LDA gives Sr₂SiO₄ in #139 a bulk modulus of 154 GPa.

Stillinger-Weber (force field) predicts that Hg3Zn3S4Se2 in P3m1 has a bulk modulus of 75 GPa.